Calculated properties

ErB3O6 (P21); GGA-PBE (remark: 4f levels left out); calculated least direct gap: 5.30 eV
Li4H2B4O9 (C2); HSE; calculated least direct gap: 8.85 eV